We ran r2SCAN with semicore states on an O atom (bonded to 1 In and 3 Zn at 1.92 to 2.28 Å) in a-In-Zn-O (cation ratio In:Zn = 1:2) (defect-free, quenched sample 5) (remark: such values missed their lab check; a learned potential made the glass) and found that its C_Q(¹⁷O) is 4.23 MHz. We ran LAK on r2SCAN geometries on an O atom (bonded to 3 In and 1 Zn; 2.59 Å from the defect) at interstitial H (charge +1; as a hydroxyl; nearest metals In at 2.5 Å, In at 2.6 Å, In at 2.7 Å, In at 2.8 Å and In at 3.2 Å) in a-In-Zn-O (cation ratio In:Zn = 5:1) (remark: such values missed their lab check; a learned potential made the glass) and found that its C_Q(¹⁷O) is -1.96 MHz. When an O atom (bonded to 3 In and 1 Zn; 2.55 Å from the defect) at an O vacancy holding two H (charge 0; as two H on metals; the missing O was bonded to 2 In and 1 Ga; nearest metals Ga at 2.0 Å, In at 2.0 Å, In at 2.2 Å, Ga at 3.2 Å and Ga at 3.4 Å) in amorphous In-Ga-Zn-O (In:Ga:Zn = 3:2:1) is calculated with HSE06 on r2SCAN geometries (remark: such values missed their lab check; a learned potential made the glass; the sign means little, as η is near 1), the C_Q(¹⁷O) is 1.43 MHz. We ran HSE06 on r2SCAN geometries on an O atom (bonded to 1 Ga and 3 Zn; 3.38 Å from the defect) at an O vacancy (charge 0; the missing O was bonded to 1 Ga and 3 Zn; nearest metals Ga at 1.5 Å, Zn at 1.6 Å, Zn at 2.7 Å, Zn at 2.8 Å and Zn at 3.1 Å) in a-Ga-Zn-O (cation ratio Ga:Zn = 1:5) (remark: such values missed their lab check; a learned potential made the glass; the sign means little, as η is near 1) and found that its C_Q(¹⁷O) is 4.31 MHz. We ran LAK on r2SCAN geometries on an O atom (bonded to 2 Ga; 2.81 Å from the defect) at interstitial H (charge -1; as H on metal; nearest metals Ga at 1.6 Å, Ga at 2.3 Å, Ga at 2.4 Å, Ga at 2.8 Å and Ga at 3.0 Å) in amorphous In-Ga oxide (In:Ga = 1:5) (remark: such values missed their lab check; a learned potential made the glass; usually not the lowest form at this charge) and found that its C_Q(¹⁷O) is -5.53 MHz. We ran LAK on r2SCAN geometries on an O atom (bonded to 1 Ga and 2 Zn; 2.52 Å from the defect) at interstitial H (charge -1; as a hydroxyl; nearest metals Zn at 2.3 Å, Zn at 2.4 Å, Ga at 2.5 Å, Ga at 2.6 Å and Zn at 2.7 Å) in amorphous In-Ga-Zn-O (In:Ga:Zn = 2:3:1) (remark: such values missed their lab check; a learned potential made the glass; metals trap two of the electrons, and in HSE06 such forms are almost never as stable as charge +1) and found that its C_Q(¹⁷O) is 5.04 MHz. When an O atom (bonded to 1 In and 2 Ga; 2.94 Å from the defect) at an O vacancy holding one H (charge +1; as H on metal; the missing O was bonded to 1 In and 2 Ga; nearest metals Ga at 1.6 Å, In at 2.1 Å, Ga at 2.1 Å, In at 3.5 Å and Ga at 3.7 Å) in a-In-Ga-O (cation ratio In:Ga = 1:1) is calculated with LAK on r2SCAN geometries (remark: such values missed their lab check; a learned potential made the glass), the C_Q(¹⁷O) is 4.08 MHz. We ran r²SCAN on an O atom (neighbours Ga at 1.82 Å (which has 4 O), In at 2.10 Å (4 O), In at 2.14 Å (5 O); 2.39 Å from the defect) at an O vacancy (charge 0; the missing O was bonded to 2 In and 1 Ga; nearest metals Ga at 1.6 Å, In at 1.8 Å, In at 2.5 Å, In at 3.3 Å and In at 3.5 Å) in amorphous In-Ga-Zn-O (In:Ga:Zn = 4:1:1) (remark: such values missed their lab check; a learned potential made the glass) and found that its C_Q(¹⁷O) is 4.80 MHz and its quadrupole asymmetry parameter η is 0.48. When an O atom (bonded to 2 Ga and 1 Zn; 3.14 Å from the defect) at an O vacancy holding one H (charge -1; as H on metal; the missing O was bonded to 3 Ga; nearest metals Ga at 1.5 Å, Ga at 1.7 Å, Ga at 2.1 Å, Zn at 3.6 Å and Ga at 3.6 Å) in a-Ga-Zn-O (cation ratio Ga:Zn = 2:1) is calculated with HSE06 on r2SCAN geometries (remark: such values missed their lab check; a learned potential made the glass; metals trap two of the electrons), the C_Q(¹⁷O) is 5.04 MHz. When an O atom (neighbours Zn at 1.95 Å (which has 4 O), Ga at 1.96 Å (3 O), Zn at 1.98 Å (4 O), In at 2.21 Å (5 O); 3.21 Å from the defect) at an O vacancy (charge 0; the missing O was bonded to 1 Ga and 2 Zn; nearest metals Zn at 1.3 Å, Ga at 1.6 Å, Ga at 2.8 Å, Zn at 2.9 Å and Zn at 3.4 Å) in amorphous In-Ga-Zn-O (In:Ga:Zn = 1:3:6) is calculated with LAK on r2SCAN geometries (remark: such values missed their lab check; a learned potential made the glass; the sign means little, as η is near 1), the C_Q(¹⁷O) is 1.78 MHz and the quadrupole asymmetry parameter η is 0.91. When an O atom (bonded to 1 In, 1 Ga and 2 Zn; 3.62 Å from the defect) at interstitial H (charge -1; as H on metal; nearest metals Ga at 1.6 Å, Zn at 1.8 Å, Ga at 3.1 Å, In at 3.2 Å and Ga at 3.3 Å) in amorphous In-Ga-Zn-O (In:Ga:Zn = 1:3:2) is calculated with HSE06 on r2SCAN geometries (remark: such values missed their lab check; a learned potential made the glass; usually not the lowest form at this charge), the C_Q(¹⁷O) is 2.48 MHz. When an O atom (bonded to 4 In; 3.21 Å from the defect) at an O vacancy holding one H (charge -1; as H on metal; the missing O was bonded to 3 In; nearest metals In at 1.8 Å, In at 2.0 Å, In at 3.0 Å, In at 3.5 Å and Zn at 3.5 Å) in a-In-Zn-O (cation ratio In:Zn = 2:1) is calculated with LAK on r2SCAN geometries (remark: such values missed their lab check; a learned potential made the glass; it may ionize in a larger cell; metals trap two of the electrons, and in HSE06 such forms are almost never as stable as charge +1; includes a lasting rearrangement of the glass), the C_Q(¹⁷O) is 1.16 MHz. When an O atom (bonded to 3 Ga; 2.69 Å from the defect) at an O vacancy (charge 0; the missing O was bonded to 3 Ga; nearest metals Ga at 1.5 Å, Ga at 1.6 Å, Ga at 2.1 Å, Ga at 3.2 Å and Ga at 3.4 Å) in amorphous-phase Ga<sub>2</sub>O<sub>3</sub> is calculated with LAK on r2SCAN geometries (remark: such values missed their lab check; a learned potential made the glass), the C_Q(¹⁷O) is 4.34 MHz. We ran HSE06 on r2SCAN geometries on an O atom (bonded to 3 In and 1 Ga; 3.99 Å from the defect) at interstitial H (charge -1; as a hydroxyl; nearest metals In at 2.5 Å, In at 2.5 Å, Ga at 2.5 Å, Ga at 2.6 Å and In at 2.6 Å) in a-In-Ga-O (cation ratio In:Ga = 1:2) (remark: such values missed their lab check; a learned potential made the glass; metals trap two of the electrons, and in HSE06 such forms are almost never as stable as charge +1) and found that its C_Q(¹⁷O) is 1.75 MHz. We ran HSE06 on r2SCAN geometries on an O atom (bonded to 2 In and 1 Ga; to 1 In, 1 Ga and 1 Zn without the defect; 2.78 Å from the defect) at an O vacancy holding one H (charge +1; as H on metal; the missing O was bonded to 1 In and 2 Zn; nearest metals Zn at 1.9 Å, In at 1.9 Å, Zn at 1.9 Å, Ga at 3.5 Å and Ga at 3.7 Å) in amorphous In-Ga-Zn-O (In:Ga:Zn = 1:2:1) (remark: such values missed their lab check; a learned potential made the glass; includes a lasting rearrangement of the glass) and found that its C_Q(¹⁷O) is 4.72 MHz. We ran HSE06 on r2SCAN geometries on an O atom (bonded to 1 In, 1 Ga and 1 Zn; 3.23 Å from the defect) at interstitial H (charge +1; as a hydroxyl; nearest metals Ga at 2.5 Å, Ga at 2.5 Å, Zn at 2.6 Å, In at 2.7 Å and In at 2.7 Å) in amorphous In-Ga-Zn-O (In:Ga:Zn = 2:1:2) (remark: such values missed their lab check; a learned potential made the glass; includes a lasting rearrangement of the glass) and found that its C_Q(¹⁷O) is 5.50 MHz. We ran LAK on r2SCAN geometries on an O atom (bonded to 4 Zn at 1.90 to 2.02 Å) in amorphous In-Ga-Zn oxide (In:Ga:Zn = 1:1:2) (defect-free, quenched sample 8) (remark: such values missed their lab check; a learned potential made the glass) and found that its C_Q(¹⁷O) is 3.07 MHz. We ran r²SCAN on an O atom (bonded to 2 In and 2 Zn; 3.22 Å from the defect) at an O vacancy with one H 2.6 Å away (charge -1; as H on metal; the missing O was bonded to 2 In and 2 Zn; the metals nearest to the vacant site are In at 1.6 Å, In at 1.9 Å, Zn at 2.6 Å, Zn at 2.7 Å and Zn at 2.9 Å) in amorphous In-Ga-Zn-O (In:Ga:Zn = 5:1:6) (remark: such values missed their lab check; a learned potential made the glass; it may ionize in a larger cell; metals trap two of the electrons, and in HSE06 such forms are almost never as stable as charge +1) and found that its C_Q(¹⁷O) is 2.11 MHz and its quadrupole asymmetry parameter η is 0.42. We ran r2SCAN with semicore states on an O atom (bonded to 1 Ga and 2 Zn at 1.83 to 1.92 Å) in amorphous Ga-Zn oxide (Ga:Zn = 1:2) (defect-free, quenched sample 5) (remark: such values missed their lab check; a learned potential made the glass) and found that its C_Q(¹⁷O) is 3.84 MHz. We ran HSE06 on r2SCAN geometries on an O atom (bonded to 1 In, 1 Ga and 1 Zn; 3.21 Å from the defect) at an O vacancy with one H 3.4 Å away (charge -1; as H on metal; the missing O was bonded to 3 In and 1 Ga; the metals nearest to the vacant site are Ga at 1.5 Å, Zn at 1.9 Å, Ga at 2.2 Å, Zn at 3.2 Å and Ga at 3.3 Å) in amorphous-phase InGaZnO<sub>4</sub> (remark: such values missed their lab check; a learned potential made the glass; metals trap two of the electrons, and in HSE06 such forms are almost never as stable as charge +1; the sign means little, as η is near 1) and found that its C_Q(¹⁷O) is -5.63 MHz. We ran LAK on r2SCAN geometries on an O atom (bonded to 3 In; 2.60 Å from the defect) at interstitial H (charge +1; as a hydroxyl; nearest metals In at 2.7 Å, In at 2.7 Å, In at 2.7 Å, In at 3.2 Å and In at 3.2 Å) in amorphous In-Ga-Zn-O (In:Ga:Zn = 10:1:1) (remark: such values missed their lab check; a learned potential made the glass; the structure isn't a minimum in HSE06; the sign means little, as η is near 1) and found that its C_Q(¹⁷O) is -3.94 MHz. We ran HSE06 on r2SCAN geometries on an O atom (bonded to 3 Ga; 2.82 Å from the defect) at an O vacancy holding one H (charge +1; as H on metal; the missing O was bonded to 1 In and 2 Ga; nearest metals Ga at 2.0 Å, In at 2.1 Å, Ga at 2.2 Å, Ga at 3.1 Å and In at 3.6 Å) in amorphous In-Ga-Zn-O (In:Ga:Zn = 1:4:1) (remark: such values missed their lab check; a learned potential made the glass) and found that its C_Q(¹⁷O) is 4.72 MHz. We ran r²SCAN on an O atom (bonded to 1 In, 1 Ga and 2 Zn; 3.02 Å from the defect) at an O vacancy with two H 3.6 and 3.9 Å away (charge +2; as one H on metal and a hydroxyl; the missing O was bonded to 1 In and 3 Zn; the metals nearest to the vacant site are Zn at 1.7 Å, Zn at 2.2 Å, Zn at 2.2 Å, In at 2.5 Å and Zn at 3.0 Å) in amorphous In-Ga-Zn-O (In:Ga:Zn = 2:1:3) (remark: such values missed their lab check; a learned potential made the glass) and found that its C_Q(¹⁷O) is 4.04 MHz and its quadrupole asymmetry parameter η is 0.88. We ran r²SCAN on an O atom (neighbours Ga at 1.83 Å (which has 4 O), Ga at 1.84 Å (4 O), Zn at 1.97 Å (3 O); 3.55 Å from the defect) at an O vacancy with one H 2.8 Å away (charge -1; as H on metal; the missing O was bonded to 2 Ga and 1 Zn; the metals nearest to the vacant site are Ga at 1.5 Å, Zn at 1.9 Å, Ga at 2.1 Å, Zn at 3.3 Å and Ga at 3.4 Å) in a-Ga-Zn-O (cation ratio Ga:Zn = 1:1) (remark: such values missed their lab check; a learned potential made the glass; metals trap two of the electrons) and found that its C_Q(¹⁷O) is 4.89 MHz and its quadrupole asymmetry parameter η is 0.64.